Simulation summary

ordered CuIn0.5Al0.5O2 (P2/m), -2.4% isotropic strain within the (001) plane by MACE-MPA-0 (machine-learned potential) => energy relative to the unstrained structure 11.65 meV atom⁻¹, direction-averaged in-plane stress σip (positive for tension) -6.577 GPa
CuAuBrI (Pmm2) by PET-OMat-S (machine-learned potential) (remark: without LO-TO splitting) => highest Γ-point phonon frequency 132 cm^-1
WC-type MoP by PET-MAD-S 1.6 (machine-learned potential) => C44 152.5 GPa
iron cobalt silicide (Fe3Co3Si2) (R3m), -1.5% isotropic strain within the (0001) plane by WC (remark: doubtful) => DOS within ~0.2 eV of EF 0.503 states/eV per atom, spin polarisation of the electronic states near the Fermi level -13.72 %
B20 CoGe (P213), at 2 GPa by r2SCAN meta-GGA => unit-cell parameter a 4.562 angstrom, volumetric mass density 9.204 g/cc, avg. NN distance rNN 2.353 angstrom, shortest Co–neighbor distance in the first coordination shell 2.353 angstrom, maximum distance from Co to its first-shell neighbors 2.799 angstrom, volumetric change -1.091 % [experiment: CoGe (B20 (FeSi type), P213) at ambient pressure: a = 4.631 Å (X-ray powder diffraction); CoGe (Ni3Sn4 type, C2/m) at ambient pressure: density = 8.24 g/cm³ (pycnometric)]
PTeAsSe2, free-standing 2D crystal by LAK (remark: doubtful: the k-points may have missed a band edge, or a crossing of bands) => valence band maximum below the vacuum level 4.66 eV
intermetallic AlCu (P21/m), -2% isotropic strain within the (010) plane by DFT (PBEsol) => maximum distance from Al to its first-shell neighbors 2.905 angstrom, strain perpendicular to the (010) plane 1.531 %
TiSiO4 (P2), -2.4% uniaxial strain along [010] by DFT (PBEsol) => energy relative to the unstrained structure 2.237 meV atom⁻¹, applied uniaxial stress (σ > 0 for tension) -1.780 GPa
Fe4RhCo3 (P4/mmm) by r2SCAN meta-GGA => magnetic moment 2.33 μ_B/atom
barium iron niobium oxide (Ba2FeNbO6) (Amm2), -0.8% isotropic strain within the (001) plane by SevenNet-0 (machine-learned potential) => energy relative to the unstrained structure 1.403 meV atom⁻¹, direction-averaged in-plane stress σip (positive for tension) -1.990 GPa
ordered CoNiSi0.5Ge1.5 (Pm), +1.6% isotropic strain within the (001) plane by DFT (PBEsol) => unit-cell parameter a 5.330 angstrom, lattice parameter b 3.355 angstrom, c 5.733 angstrom, volumetric mass density 7.795 g/cc, avg. NN distance rNN 2.309 angstrom, shortest Co–neighbor distance in the first coordination shell 2.337 angstrom
tin zinc oxide (Sn3ZnO4) (R3m), P = 0.5 GPa by rev-vdW-DF2 => hole effective mass (harmonic mean over directions) 1.405 m_e
scandium aluminum arsenide (ScAlAs2) (P3m1), P = 4 GPa by DFT (PBE) => unit-cell parameter a 4.083 angstrom, c 6.834 angstrom, volumetric mass density 3.732 g/cc, avg. NN distance rNN 2.477 angstrom, avg. NN distance at the As site (4 neighbors) 2.523 angstrom
TiGeSi (F222) by DFT (PBE) (remark: doubtful: it includes the strain energy of another functional's geometry) => formation enthalpy -0.46 eV atom⁻¹
ordered GaP0.875As0.125 (F-43m), +0.75% isotropic strain within the (111) plane by DFT-LDA => calculated electronic band gap 1.03 eV
tantalum vanadium sulfide (TaVS5) (I4mm), P = 2 GPa by r2SCAN meta-GGA => DOS within ~0.2 eV of EF 0.536 states/eV per atom